Calculated properties

V<sub>3</sub>Se<sub>4</sub> (C2/m), +2% (001) biaxial strain / GGA-PBEsol / longest V–neighbour distance in the first coordination sphere: 2.804 Å / out-of-plane strain normal to (001): -0.961 %
LaCo<sub>3</sub>B<sub>4</sub>O<sub>12</sub> (R32), +3% (0001) biaxial strain / HSE06 hybrid DFT / computed min. direct gap: 3.673 eV